First-principles data

Crystal & Space group & Case & Method & Result \\
\hline
lead hafnium zirconium oxide Pb₅Hf₄ZrO₁₅ & R3m & - & r2SCAN & enthalpy of formation -2.75 eV/atom \\
potassium copper silicide KCu₅Si₃ & Cmcm & - & PBEsol & enthalpy of formation -0.04 eV/atom \\
SiTaTe₄V₃ & Ama2 & - & PBEsol & modulus of rigidity 12 GPa; Young's modulus 30 GPa \\
niobium nitride Nb₁₈N₁₉ & P4̄m2 & - & r2SCAN & volume per atom 10.8 Å³/atom \\
copper silicide Cu₃Si & Pmmn & - & r2SCAN & volume per atom 11.6 Å³/atom \\
magnesium cadmium telluride MgCd₃Te₄ & I4̄2m & (102) face & the study of adsorption in HSE06+D4 (starting from r2SCAN's structures) & energy of adsorption of oxygen from D4-corrected HSE06 1.49 eV; energy of adsorption of sulfur from D4-corrected HSE06 0.37 eV; HSE06-D4 adsorption energy of O relative to that of S 1.11 eV \\
CoP & Pnma & (001) surface & r2SCAN & specific surface energy 1.27 J/m2 \\
Fe₄GeSiTi₂ & P4/mmm & - & r2SCAN & modulus of rigidity 162 GPa; Young's modulus 396 GPa \\
Ge₂Sb & C2/m & - & r2SCAN & enthalpy of formation 0.06 eV/atom \\
InAlAs2 & Pna21 & - & r2SCAN & volume per atom 25.4 Å³/atom \\
lithium copper oxide Li₃CuO₂ & I4̄2d & - & HSE06 & calculated min. direct gap 2.53 eV \\
KIn3Ga2O8 & R-3m & - & r2SCAN & mass density 6.25 g cm⁻³; ΔE vs. competing phases 44 meV atom⁻¹; E_coh 4.51 eV/atom \\
intermetallic Nb₆AuBi & Cmcm & - & r2SCAN & volume per atom 20.1 Å³/atom \\
Gd₃O(CO₃)₃(OH) & P31c & - & HSE06 & volume per atom 11.3 Å³/atom \\
thorium telluride ThTe₂ & Pnma & - & r2SCAN & volume per atom 36.7 Å³/atom \\
rhodium tantalum oxide RhTaO₄ & P4̄2₁m & - & r2SCAN & calculated min. direct gap 0.96 eV \\